Computed values

Crystal, Case, Method, Shortest bond from adsorbate Si to surface Cu [Å], Shortest bond from adsorbate N to surface Cu [Å], Shortest bond from adsorbate H to surface Cu [Å], Largest change in Si-H bond length on adsorption [Å], Largest change in Si-N bond length on adsorption [Å], Largest change in C-N bond length on adsorption [Å]
SiH2(NMe2)2 adsorbed on bare Cu(111), "not dissociated, surface concentration 1.14E14 cm-2", r2SCAN+rVV10, 2.33, 2.23, 1.64, 0.139, 0.077, 0.024